Computed values

1. ZnWO₄ in I4₁/a: DFT-HSE06 enthalpy of formation -1.8 eV per atom; vs observed: ZnWO4 (P2/c): formation enthalpy -1235 kJ/mol (298 K)
2. ScGa₂Zr₃N₆ in C2/m: DFT-PBEsol enthalpy of formation -1.2 eV per atom